Calculated properties

Calculations on aqueous [NbOF4(OH)]²⁻ (octahedral, singlet) with B3LYP-D4/C-PCM with 12 explicit outer waters yield an average Nb–F bond length of 2.017 Å, a mean Nb–O(oxido) bond length of 1.766 Å, a mean Nb–O(hydroxo) distance of 1.986 Å, a number of solute–H···OH₂ hydrogen bonds to the outer waters of 1 and a no. of H-bonds accepted from outer H₂O of 8.